Ca3Ga in P4/mmm, no. 123 was studied in DFT-HSE06 (remark: without LO-TO splitting), where its highest Γ-point phonon frequency equals 170 cm-1.

Within QSGW, B4P3As in I-42m, no. 121 (-2% uniaxial strain parallel to [001]) is found to have a calculated band gap of 1.75 eV.